Crystal	Space group	System	Method	Remark	Result	measured
monoclinic Al2 Cu2 S1 Te3	C2	-	r2SCAN	-	⟨ε_∞⟩ 8.070; polarization-averaged long-wavelength refractive index 2.841	-
theta-Al2O3	C2/m	-	r²SCAN+D4	-	⟨ε_∞⟩ 3.001; polarization-averaged long-wavelength refractive index 1.732	Al2O3 (phase not stated): electronic permittivity 3.1; Al2O3 (sapphire, R-3c): refractive index 1.77 (visible)
monoclinic As1 Au1 K1 Rb1	P21/m	-0.75% biaxial strain in the (010) plane	PBEsol	doubtful	⟨ε_∞⟩ 7.258; polarization-averaged long-wavelength refractive index 2.694	-
rhombohedral Ag1 Ir1 S2	R-3m	-	PBEsol	doubtful	⟨ε_∞⟩ 12.81; polarization-averaged long-wavelength refractive index 3.579	-
monoclinic sodium azide	C2/m	-	r2SCAN	-	⟨ε_∞⟩ 2.335; polarization-averaged long-wavelength refractive index 1.528	NaN3 (R-3m): electronic permittivity 2.2, refractive index 1.38 (in the basal plane)
tetragonal O5 Pd2 Y2	P42/m	-	r2SCAN	-	⟨ε_∞⟩ 6.507; polarization-averaged long-wavelength refractive index 2.551	-
monoclinic calcium disulfide	C2/c	-	r2SCAN	-	⟨ε_∞⟩ 5.787; polarization-averaged long-wavelength refractive index 2.406	-
hexagonal In1 K1 O2	P63/mmc	-	HLE16	-	⟨ε_∞⟩ 3.202; polarization-averaged long-wavelength refractive index 1.790; birefringence Δn (n_e − n_o) -0.155	-
trigonal H6 Ir1 K1 Pb1	P3m1	-	LDA	-	⟨ε_∞⟩ 5.659; polarization-averaged long-wavelength refractive index 2.379; birefringence Δn (n_e − n_o) -0.557	-
tetragonal Ag1 Al1 O4 Zn2	I-42m	-	r2SCAN	doubtful	⟨ε_∞⟩ 4.168; polarization-averaged long-wavelength refractive index 2.042	-
rhombohedral Ba1 H3 In3 Sn3 Sr2	R3	-	PBEsol	doubtful	⟨ε_∞⟩ 18.34; polarization-averaged long-wavelength refractive index 4.282	-
orthorhombic Ca2 Te4 Th1	Cmmm	-	r2SCAN	-	⟨ε_∞⟩ 6.179; polarization-averaged long-wavelength refractive index 2.486	-
Sr2Ca2Sb2S	I4/mmm	-	PBEsol	doubtful	⟨ε_∞⟩ 9.782; polarization-averaged long-wavelength refractive index 3.128	-
K2CaSn2S4	C2/m	+3.6% biaxial strain in the (100) plane	PBEsol	doubtful	⟨ε_∞⟩ 5.772; polarization-averaged long-wavelength refractive index 2.402	-
NaAl2BiO6	R3	-	PBEsol	doubtful	⟨ε_∞⟩ 5.237; polarization-averaged long-wavelength refractive index 2.288	-
monoclinic Cl1 In1 La2 S4	C2/m	-	r2SCAN	-	⟨ε_∞⟩ 6.825; polarization-averaged long-wavelength refractive index 2.612	-
rhombohedral Ag1 C2 N2 Na1	R-3m	-	PBEsol	-	⟨ε_∞⟩ 3.217; polarization-averaged long-wavelength refractive index 1.794; birefringence Δn (n_e − n_o) 0.060	-
monoclinic O16 Sc7 Sr4 Y1	Pm	at 2 GPa	r²SCAN+D3(BJ)-ATM	-	⟨ε_∞⟩ 4.154; polarization-averaged long-wavelength refractive index 2.038	-
Mg2SiTe3Se	Cm	-	PBEsol	-	⟨ε_∞⟩ 6.440; polarization-averaged long-wavelength refractive index 2.538	-
tetragonal As2 O8 Sc1 Y1	I-4m2	-	HLE16	-	⟨ε_∞⟩ 3.542; polarization-averaged long-wavelength refractive index 1.882; birefringence Δn (n_e − n_o) 0.172	-
rhombohedral Ga1 In1 La2 O6	R-3	-	r²SCAN+D3(BJ)	-	⟨ε_∞⟩ 4.581; polarization-averaged long-wavelength refractive index 2.140; birefringence Δn (n_e − n_o) -0.090	-
tetragonal N2 O1 Zr2	I4/mmm	-	PBEsol	doubtful: it relaxed to a cell whose proportions differ from the given one's by over 8%	⟨ε_∞⟩ 5.899; polarization-averaged long-wavelength refractive index 2.429; birefringence Δn (n_e − n_o) -0.450	-
orthorhombic zinc germanium phosphide	Pna21	-	r²SCAN+D3(BJ)	-	⟨ε_∞⟩ 10.19; polarization-averaged long-wavelength refractive index 3.192	ZnGeP2 (chalcopyrite, I-42d): electronic permittivity 10.07, refractive index 3.1 (mid-infrared)
KAlS2	C2/c	-	r2SCAN	-	⟨ε_∞⟩ 3.270; polarization-averaged long-wavelength refractive index 1.808	-
SnGe3S8	P1	-	PBEsol	-	⟨ε_∞⟩ 6.363; polarization-averaged long-wavelength refractive index 2.522	-
tetragonal Cs1 Na1 O4 Os1	I-4	-	LDA	doubtful	⟨ε_∞⟩ 2.685; polarization-averaged long-wavelength refractive index 1.639	-
orthorhombic Cl1 O2 Rb1	Cmcm	-	AK13	-	⟨ε_∞⟩ 2.211; polarization-averaged long-wavelength refractive index 1.487	-
BaSr3Au2O4I2	Cm	-	PBEsol	-	⟨ε_∞⟩ 4.293; polarization-averaged long-wavelength refractive index 2.072	-
trigonal Cd3 S5 Se1 Zn3	P3m1	on the lattice of Mg3Zn3S5Se	AK13	-	⟨ε_∞⟩ 4.871; polarization-averaged long-wavelength refractive index 2.207	-
tetragonal Ag2 O4 Si1 Zn1	I-42m	-	r²SCAN+D3(BJ)-ATM	doubtful	⟨ε_∞⟩ 4.231; polarization-averaged long-wavelength refractive index 2.057	-
NaAlTe2	I4/mcm	-	PBEsol	doubtful	⟨ε_∞⟩ 8.034; polarization-averaged long-wavelength refractive index 2.834	-
Al3P2N	I-4m2	-	PBEsol	doubtful	⟨ε_∞⟩ 8.853; isotropic average of the lattice thermal conductivity tensor at 300 K 29.86 W m-1 K-1; lattice contribution to the thermal conductivity normal to the c axis at 300 K 34.96 W m-1 K-1; average κ_L at 300 K (isotopically pure) 29.86 W m-1 K-1; polarization-averaged long-wavelength refractive index 2.975	-